{"formula": "Hf6Al6N", "sg": "Fd-3m", "xc": "r²SCAN", "5d-projected electron count per Hf site in the occupied bands": 3.0, "occupied Hf 5d band center relative to the Fermi level [eV]": -1.90, "3p-projected electron count per Al site in the occupied bands": 2.3, "occupied Al 3p band center relative to the Fermi level [eV]": -3.52, "2p-projected electron count per N site in the occupied bands": 4.1, "occupied N 2p band center relative to the Fermi level [eV]": -4.65}
{"formula": "CaPdSeO6", "sg": "P312", "xc": "r²SCAN", "distance to the convex hull [meV per atom]": 60, "energy of cohesion [eV per atom]": 4.16, "mass density [g/cm^3]": 4.91}